Formula, Space group, System, Theory, Remark, Result
YCl3, P63/m, -, DFT (PBE), doubtful: it relaxed to a cell whose proportions differ from the given one's by over 8%, largest normal-mode wavenumber at the simulation cell's Brillouin-zone center 264.6 1/cm
BaSrZrSnO6, "F-43m, #216", -, DFT (PBEsol), -, largest normal-mode wavenumber at the simulation cell's Brillouin-zone center 794.4 1/cm
BaSrZr2O6, "Pmm2, #25", -, DFT (PBEsol), -, largest normal-mode wavenumber at the simulation cell's Brillouin-zone center 791.9 1/cm
Ni3PdPt2Si3, "Amm2, #38", -, SevenNet-l3i5 (machine-learned potential), -, "largest normal-mode wavenumber at the simulation cell's Brillouin-zone center 400.6 1/cm; E_mix (ref. Pd4Pt2Si3 and Ni4Pt2Si3, both Amm2) 65.22 meV/atom"
CdSbO3, -, 2D form, MACE-MPA-0 (machine-learned potential), doubtful: this method may have relaxed the cell to another structure than the given one, largest normal-mode wavenumber at the simulation cell's Brillouin-zone center 626.8 1/cm
zinc-blende SiGe, "F-43m, #216", -, vdW-DF-cx, -, largest normal-mode wavenumber at the simulation cell's Brillouin-zone center 405.1 1/cm
Cd4Zn2Te5S, "P1, #1", -, DFT (r2SCAN), -, "largest normal-mode wavenumber at the simulation cell's Brillouin-zone center 269.9 1/cm; E_mix (ref. Cd2ZnTe3 and Cd2ZnS3, both C2) 18.77 meV/atom"
GeSnSi2O8, "P3, #143", -, MACE-MPA-0+D3(BJ) (machine-learned potential), -, largest normal-mode wavenumber at the simulation cell's Brillouin-zone center 1140 1/cm
Sr2ZrSnO6, "P4/mmm, #123", -, DFT (PBEsol), -, largest normal-mode wavenumber at the simulation cell's Brillouin-zone center 808.5 1/cm
Li2ClF, "P4/mmm, #123", -, DFT (r2SCAN), -, largest normal-mode wavenumber at the simulation cell's Brillouin-zone center 513.1 1/cm
CuAu-ordered InGaP2, "P-4m2, #115", -, DFT (PBEsol), -, largest normal-mode wavenumber at the simulation cell's Brillouin-zone center 362.6 1/cm
SiSe2, -, 2D form, DFT (PBE), -, largest normal-mode wavenumber at the simulation cell's Brillouin-zone center 478.9 1/cm